First-principles data

When the (001) surface plane of CuV23Sc4Ge24 in C2 is calculated with r²SCAN, the E_surf is 1.76 J m-2.